Simulation summary

α-Bi$_2$SeO$_5$, -3% biaxial strain parallel to (100) | LDA | direction-averaged hole mass m$_h$ (harmonic mean) 1.804 mₑ